Computed values

| crystal | symmetry | case | functional | remark | surface energy per unit area [J/m²] |
|---|---|---|---|---|---|
| Zr9O2N4 | P-3c1 | (01-13) slab | r²SCAN | - | 2.1 |
| VGe | P213 | (201) surface | r²SCAN | - | 1.8 |
| Hf2SnN MAX phase | - | (20-21) slab | PBEsol | - | 1.6 |
| U2ScNi9 | R3m | (11-26) slab | r²SCAN | - | 2.0 |
| ZrMoSi | Pnma | (210) slab | LDA | - | 2.5 |
| Zr8Ga4CN3 | P-3m1 | (10-10) slab | r²SCAN | - | 1.6 |
| HfZr4O | C2/c | (201) slab | r²SCAN | - | 1.9 |
| antifluorite Mg2Ge | Fm-3m | (111) surface | r²SCAN+rVV10 | - | 0.8 |
| Sr2As | I4/mmm | (103) slab | r²SCAN | perhaps lowered by a distortion | 0.5 |
| Ag2ZnSiSe4 | Pc | (010) slab | r²SCAN+rVV10 | - | 0.3 |
| KAg2Te2 | I4/mmm | (105) slab | r²SCAN+rVV10 | - | 0.4 |
| CaPt4Ga2 | P4_2/mnm | (111) slab | PBEsol | - | 1.5 |